Simulation summary

DFT-HSE06 predicts that Ag3AsSe3 in R3c has a theoretical smallest direct gap of 1.79 eV.

DFT-r2SCAN gives monoclinic HoCuW2O8 in P2/c (remark: 4f levels left out) a theoretical smallest direct gap of 1.27 eV.

DFT-HSE06 gives InAsTe3 in R3m a theoretical smallest direct gap of 1.11 eV.

r2SCANh gives Ca3VN3 in Cmcm a theoretical smallest direct gap of 1.85 eV, a mass density of 3.21 g cm⁻³ and a formation energy with respect to competing phases of -56 meV/atom.